Simulation summary

Within r2SCAN meta-GGA, hexagonal Ba5Ga5Sb (space group P-6m2, hexagonal) is found to have an electric field gradient Vzz at Sb of -1.50 ×10²¹ V/m², an antimony electric field gradient (EFG) asymmetry parameter of 0.00, a Sb quadrupolar coupling constant CQ (absolute value) of 19.7 MHz and a highest NQR transition frequency for Sb of 5.92 MHz.

monoclinic La6BiAs3P2 (space group C2/m, monoclinic) was studied in r2SCAN+rVV10, where its electric field gradient Vzz at Bi equals 3.15 ×10²¹ V/m², its bismuth electric field gradient (EFG) asymmetry parameter equals 0.76, its Bi quadrupolar coupling constant CQ (absolute value) equals 32.1 MHz, its highest NQR transition frequency for Bi equals 5.09 MHz, its electric field gradient Vzz at P equals -0.21 ×10²¹ V/m² and its phosphorus electric field gradient (EFG) asymmetry parameter equals 0.04.

Within r2SCAN meta-GGA, rhombohedral AcAlF6 (space group R-3m, rhombohedral) is found to have an electric field gradient Vzz at Al of -0.39 ×10²¹ V/m², an aluminum electric field gradient (EFG) asymmetry parameter of 0.00, an Al quadrupolar coupling constant CQ (absolute value) of 1.39 MHz, a highest NQR transition frequency for Al of 0.418 MHz, an electric field gradient Vzz at Ac of 9.84 ×10²¹ V/m² and an actinium electric field gradient (EFG) asymmetry parameter of 0.00.

Within r2SCAN+U, monoclinic Fe4OF6 (space group C2/c, monoclinic) is found to have an electric field gradient Vzz at O of 0.60 ×10²¹ V/m², an oxygen electric field gradient (EFG) asymmetry parameter of 0.92, an O quadrupolar coupling constant CQ (absolute value) of 0.368 MHz and a highest NQR transition frequency for O of 0.099 MHz.